HSE06 ΔSCF on r²SCAN+rVV10 geometries run on OH-terminated m-HfO2(-111) (terminal OH: 2.3 nm⁻², bridging OH: 2.3 nm⁻²), surface Hf atom (bonded to 6 O, and to O of the adsorbate; 1.9 Å below the adsorbate-free surface's top heavy atom; one of 4 alike) beside intact adsorbed Cr(CO)6, surface concentration Γ = 0.76 nm⁻² (remark: its lab check passed, but had no case like this; its calibration, in a metal, may not carry over; a bond of the surface opens; less sure, as electrons probably drifted into a level that the hole pulls down; less sure for a transition metal in a compound) finished: Hf 4f7/2 BE (vs. E_vac of the adsorbate-free surface, one-point calibration to experiment) = 21.41 eV